DFT results

crystal & space group & case & functional & result \\
\hline
Au4Al & P213 & after r2SCAN structural relaxation & r2SCAN + spin-orbit coupling & ρ₀λ product (constant mean free path approximation) 22.7 ×10⁻¹⁶ Ω m² \\
caesium & P63/mmc & after r2SCAN structural relaxation & r2SCAN + spin-orbit coupling & ρλ along the a axis at constant λ 32.0 ×10⁻¹⁶ Ω m²; ρλ along the c axis at constant λ 31.8 ×10⁻¹⁶ Ω m²; ρ0λ from the directionally averaged conductivity in the constant-mean-free-path approximation 31.9 ×10⁻¹⁶ Ω m² \\